Task: estimate the HSE06 result for Cs3Pb4CuF12 (space group Immm).
Answer: calculated lowest direct bandgap 3.83 eV, calculated E_g (with SOC) 3.69 eV, density ρ 5.99 g/cc and formation energy ΔE_cp relative to the most competing phases 52 meV atom⁻¹

Q: What does r²SCAN+rVV10 give for Ca3Cd2O5 (space group C2/m)?
A: The density ρ is 5.32 g/cc, the formation energy ΔE_cp relative to the most competing phases is 1 meV atom⁻¹ and the energy of cohesion is 4.86 eV/atom.

Task: estimate the r2SCAN result for Nb2IrAl3 (space group P63/mmc, hexagonal).
Answer: average formation energy E_f for a vacancy set 2.66 eV

Task: estimate the r²SCAN+U result for TiVO4 (space group C2/m, monoclinic).
Answer: calculated band gap 0.69 eV

Q: What does r2SCAN give for Ta2Co3IrGa2 (space group P-4m2, tetragonal)?
A: The elastic shear modulus is 92 GPa and the modulus of elasticity is 242 GPa.

Task: estimate the r2SCAN result for V3P (space group P42/n, tetragonal).
Answer: formation enthalpy -0.74 eV/atom

Q: What does HSE06 give for Cu2ZnTiS4 (space group P-42m, tetragonal)?
A: The magnetic moment per atom is 0.00 Bohr magnetons per atom.

Task: estimate the r2SCAN result for Tl4In2Cr3Hf3Se16 (space group P2, monoclinic).
Answer: elastic shear modulus 15 GPa and modulus of elasticity 39 GPa

Task: estimate the r2SCAN result for AlBN2 (space group Pna21, orthorhombic).
Answer: magnetic moment per atom 0.00 Bohr magnetons per atom

Task: estimate the r2SCAN result for the (001) surface of ZrCo2Si2 (space group Pbcm).
Answer: work function φ 4.31 eV

Task: estimate the r2SCAN result for LiZnSiPN4 (space group I-4, tetragonal).
Answer: r2SCAN high-frequency relative permittivity 4.40

Task: estimate the r²SCAN+rVV10 result for Lu4Zr3O12 (space group P-1).
Answer: magnetic moment per atom 0.00 Bohr magnetons per atom

Q: What does r2SCAN give for Ca3LaH9 (space group P-3m1, trigonal)?
A: The elastic shear modulus is 35 GPa and the modulus of elasticity is 85 GPa.

Q: What does r2SCAN give for the (11-21) facet of tungsten semicarbide (space group P-31m, trigonal) (slab: large)?
A: The H2O adsorption energy (r2SCAN) is -1.04 eV, the NH3 adsorption energy (r2SCAN) is -1.46 eV and the r²SCAN relative adsorption energy ΔΔE_ads(H2O − NH3) is 0.42 eV.

Q: What does r2SCAN give for Pd9Zn9Si2 (space group P4/mmm, tetragonal)?
A: The mean atomic volume is 13.9 Å^3/atom.

Task: estimate the HSE06 result for Zr2GeSeS4 (space group P21/m, monoclinic).
Answer: magnetic moment per atom 0.00 Bohr magnetons per atom

Q: What does r2SCAN give for CoGeTe (space group R3, rhombohedral)?
A: The formation enthalpy is 0.12 eV/atom.

Q: What does r²SCAN+rVV10 give for Cs8Mg3Cd9Te4S12 (space group Pc, monoclinic)?
A: The density ρ is 4.53 g/cc, the formation energy ΔE_cp relative to the most competing phases is 35 meV atom⁻¹ and the energy of cohesion is 3.09 eV/atom.

Q: What does r²SCAN+U+rVV10 give for Bi6Cu5O12 (space group P-1, triclinic)?
A: The elastic shear modulus is 24 GPa and the modulus of elasticity is 63 GPa.

Q: What does r²SCAN+rVV10 give for the (0001) facet of CsTh2P3 (space group P-3m1, trigonal)?
A: The specific surface energy is 0.52 J m-2.

Task: estimate the the study of adsorption in HSE06+D4 (starting from r²SCAN+rVV10's structures) result for the (110) surface of SrCuSbSeS2 (space group Pmn21) (slab: large).
Answer: CO adsorption energy (HSE06+D4) -0.76 eV

Task: estimate the r²SCAN+rVV10 result for Sr2PaN3 (space group Fddd, orthorhombic).
Answer: density ρ 7.23 g/cc, formation energy ΔE_cp relative to the most competing phases -111 meV atom⁻¹ and energy of cohesion 5.71 eV/atom

Task: estimate the r2SCAN result for PtTi4Te8 (space group P-3m1, trigonal).
Answer: bulk elastic modulus 51 GPa

Task: estimate the r2SCAN result for K4B9C14N5 (space group R3, rhombohedral).
Answer: magnetic moment per atom 0.00 Bohr magnetons per atom